{"compound": "V4O5F7", "space_group": "P1", "method": "r2SCAN+U", "stiffness matrix element C45 [GPa]": -2.1, "stiffness matrix element C46 [GPa]": 0.5, "stiffness matrix element C56 [GPa]": 21.0}
{"compound": "AgC12N2H8Cl", "space_group": "C2", "method": "r2SCAN+rVV10", "stiffness matrix element C44 [GPa]": 4.9, "stiffness matrix element C55 [GPa]": 7.1, "stiffness matrix element C66 [GPa]": 7.0, "stiffness matrix element C15 [GPa]": -9.0, "stiffness matrix element C25 [GPa]": -2.9, "stiffness matrix element C35 [GPa]": -0.9}
{"compound": "BaMgSiS4", "space_group": "P2_1/m", "method": "DFT-r2SCAN", "stiffness matrix element C44 [GPa]": 19.3, "stiffness matrix element C55 [GPa]": 23.3, "stiffness matrix element C66 [GPa]": 13.8, "stiffness matrix element C15 [GPa]": -12.5, "stiffness matrix element C25 [GPa]": -3.7, "stiffness matrix element C35 [GPa]": 1.0}
{"compound": "NiRhSe4", "space_group": "P2/m", "method": "r2SCAN+rVV10", "stiffness matrix element C44 [GPa]": 39.9, "stiffness matrix element C55 [GPa]": 11.6, "stiffness matrix element C66 [GPa]": 17.1, "stiffness matrix element C15 [GPa]": 2.7, "stiffness matrix element C25 [GPa]": -4.0, "stiffness matrix element C35 [GPa]": 1.5}
{"compound": "YMg6Al", "space_group": "Amm2", "method": "DFT-r2SCAN", "remark": "elastically unstable", "stiffness matrix element C11 [GPa]": 86.1, "stiffness matrix element C12 [GPa]": 14.5, "stiffness matrix element C13 [GPa]": 27.5, "stiffness matrix element C22 [GPa]": 97.0, "stiffness matrix element C23 [GPa]": 30.9, "stiffness matrix element C33 [GPa]": 67.7}
{"compound": "Cs2CaCe2Se6", "space_group": "C2/m", "method": "r2SCAN+rVV10", "stiffness matrix element C44 [GPa]": 11.7, "stiffness matrix element C55 [GPa]": 14.0, "stiffness matrix element C66 [GPa]": 17.9, "stiffness matrix element C15 [GPa]": -5.7, "stiffness matrix element C25 [GPa]": 4.9, "stiffness matrix element C35 [GPa]": 0.5}
{"compound": "Y10Sn4C3", "space_group": "I4/mmm", "method": "DFT-r2SCAN", "stiffness matrix element C11 [GPa]": 175, "stiffness matrix element C12 [GPa]": 29.5, "stiffness matrix element C13 [GPa]": 34.2, "stiffness matrix element C33 [GPa]": 164, "stiffness matrix element C44 [GPa]": 41.5, "stiffness matrix element C66 [GPa]": 56.8}
{"compound": "C10H28ClN5O11S", "space_group": "C2", "method": "r2SCAN+rVV10", "stiffness matrix element C44 [GPa]": 9.7, "stiffness matrix element C55 [GPa]": 9.5, "stiffness matrix element C66 [GPa]": 5.0, "stiffness matrix element C15 [GPa]": 0.8, "stiffness matrix element C25 [GPa]": -0.5, "stiffness matrix element C35 [GPa]": -1.6}
{"compound": "Y8CTe3S3", "space_group": "R-3m", "method": "r2SCAN+rVV10", "stiffness matrix element C11 [GPa]": 134, "stiffness matrix element C12 [GPa]": 34.5, "stiffness matrix element C13 [GPa]": 48.0, "stiffness matrix element C33 [GPa]": 122, "stiffness matrix element C44 [GPa]": 54.2, "stiffness matrix element C14 [GPa]": -18.4}
{"compound": "ScPd4Zn5", "space_group": "P4/mmm", "method": "DFT-r2SCAN", "remark": "elastically unstable", "stiffness matrix element C11 [GPa]": 135, "stiffness matrix element C12 [GPa]": 145, "stiffness matrix element C13 [GPa]": 118, "stiffness matrix element C33 [GPa]": 170, "stiffness matrix element C44 [GPa]": 74.5, "stiffness matrix element C66 [GPa]": 86.3}
{"compound": "TiCuB", "space_group": "Cmcm", "method": "DFT-r2SCAN", "stiffness matrix element C44 [GPa]": 116, "stiffness matrix element C55 [GPa]": 213, "stiffness matrix element C66 [GPa]": 145}
{"compound": "Ti4Co2AgIn4", "space_group": "P2/m", "method": "DFT-r2SCAN", "stiffness matrix element C11 [GPa]": 182, "stiffness matrix element C12 [GPa]": 61.4, "stiffness matrix element C13 [GPa]": 69.8, "stiffness matrix element C22 [GPa]": 179, "stiffness matrix element C23 [GPa]": 67.3, "stiffness matrix element C33 [GPa]": 194}
{"compound": "(VO)3(AsO4)2·2H2O", "space_group": "P-1", "method": "r2SCAN+U", "stiffness matrix element C24 [GPa]": -19.7, "stiffness matrix element C25 [GPa]": -2.6, "stiffness matrix element C26 [GPa]": -5.8, "stiffness matrix element C34 [GPa]": -21.0, "stiffness matrix element C35 [GPa]": -9.0, "stiffness matrix element C36 [GPa]": 8.0}
{"compound": "C8H5NO6", "space_group": "C2/c", "method": "r2SCAN+rVV10", "stiffness matrix element C11 [GPa]": 34.8, "stiffness matrix element C12 [GPa]": 10.0, "stiffness matrix element C13 [GPa]": 24.8, "stiffness matrix element C22 [GPa]": 37.1, "stiffness matrix element C23 [GPa]": 3.3, "stiffness matrix element C33 [GPa]": 30.4}
{"compound": "ScP3O9", "space_group": "Cc", "method": "DFT-r2SCAN", "stiffness matrix element C44 [GPa]": 40.8, "stiffness matrix element C55 [GPa]": 43.8, "stiffness matrix element C66 [GPa]": 54.7, "stiffness matrix element C15 [GPa]": -17.7, "stiffness matrix element C25 [GPa]": 1.5, "stiffness matrix element C35 [GPa]": 3.6}
{"compound": "Fe2(SeO4)3", "space_group": "R-3", "method": "r2SCAN+U", "stiffness matrix element C11 [GPa]": 85.3, "stiffness matrix element C12 [GPa]": 19.2, "stiffness matrix element C13 [GPa]": 34.3, "stiffness matrix element C33 [GPa]": 73.3, "stiffness matrix element C44 [GPa]": 32.9, "stiffness matrix element C14 [GPa]": -4.9}
{"compound": "Sr3PdIn3Sn2", "space_group": "P-62m", "method": "DFT-r2SCAN", "stiffness matrix element C11 [GPa]": 76.3, "stiffness matrix element C12 [GPa]": 29.5, "stiffness matrix element C13 [GPa]": 28.9, "stiffness matrix element C33 [GPa]": 82.1, "stiffness matrix element C44 [GPa]": 39.0}
{"compound": "Sr5Ga2", "space_group": "C2/c", "method": "DFT-r2SCAN", "stiffness matrix element C11 [GPa]": 33.8, "stiffness matrix element C12 [GPa]": 12.4, "stiffness matrix element C13 [GPa]": 11.4, "stiffness matrix element C22 [GPa]": 30.0, "stiffness matrix element C23 [GPa]": 18.0, "stiffness matrix element C33 [GPa]": 28.6}
{"compound": "YBi2SbO8", "space_group": "Cmmm", "method": "DFT-r2SCAN", "stiffness matrix element C44 [GPa]": 70.0, "stiffness matrix element C55 [GPa]": 58.2, "stiffness matrix element C66 [GPa]": 25.2}
{"compound": "HfV2B6", "space_group": "P6/mmm", "method": "DFT-r2SCAN", "stiffness matrix element C11 [GPa]": 656, "stiffness matrix element C12 [GPa]": 93.4, "stiffness matrix element C13 [GPa]": 135, "stiffness matrix element C33 [GPa]": 445, "stiffness matrix element C44 [GPa]": 228}
{"compound": "SiO2", "space_group": "C222_1", "method": "DFT-r2SCAN", "stiffness matrix element C11 [GPa]": 66.0, "stiffness matrix element C12 [GPa]": -6.7, "stiffness matrix element C13 [GPa]": -28.4, "stiffness matrix element C22 [GPa]": 79.9, "stiffness matrix element C23 [GPa]": 27.1, "stiffness matrix element C33 [GPa]": 70.6}
{"compound": "C8H16Cl2CuHg2N8", "space_group": "P-1", "method": "r2SCAN+rVV10", "stiffness matrix element C11 [GPa]": 31.2, "stiffness matrix element C12 [GPa]": 9.0, "stiffness matrix element C13 [GPa]": 11.3, "stiffness matrix element C22 [GPa]": 14.2, "stiffness matrix element C23 [GPa]": 15.5, "stiffness matrix element C33 [GPa]": 32.2}
{"compound": "Er2MgGe2", "space_group": "P4/mbm", "method": "DFT-r2SCAN", "stiffness matrix element C11 [GPa]": 144, "stiffness matrix element C12 [GPa]": 45.4, "stiffness matrix element C13 [GPa]": 52.6, "stiffness matrix element C33 [GPa]": 152, "stiffness matrix element C44 [GPa]": 82.4, "stiffness matrix element C66 [GPa]": 74.1}
{"compound": "C14H12Cl2O2", "space_group": "P-1", "method": "r2SCAN+rVV10", "stiffness matrix element C45 [GPa]": 0.5, "stiffness matrix element C46 [GPa]": 0.5, "stiffness matrix element C56 [GPa]": -2.4}